Task: estimate the r²SCAN result for AgBa$_3$Tl$_2$ (No. 65).
Answer: width of hyperbolic range 0.00 eV and mean interband ε2 from 800 to 2500 nm 33